First-principles data

r²SCAN+rVV10 predicts that AlBNSb (R3m) has a mean density of states in a window of roughly ±0.2 eV centred on E_F of 0.126 states/eV per atom.